DFT results

Formula & Space group & System & Functional & Remark & Surface energy σ [J/m^2] \\
\hline
Cd4ZnS4Se(11-20) surface & R3m & film thickness 4.1 Å & r²SCAN+D4 & - & 0.5 \\
Ti4AuC2Sb(11-20) surface & P-6m2 & film thickness 7.8 Å & PET-OMat-S (machine-learned potential) & - & 1.7 \\
Cr4N & Fdd2 & (010) surface, 6.9 Å film & DFT-LDA & doubtful: it includes the strain energy of another functional's geometry & 3.3 \\
ZrRuIn & Cmcm & (010) surface, 11.8 Å film & DFT (PBEsol) & - & 1.0 \\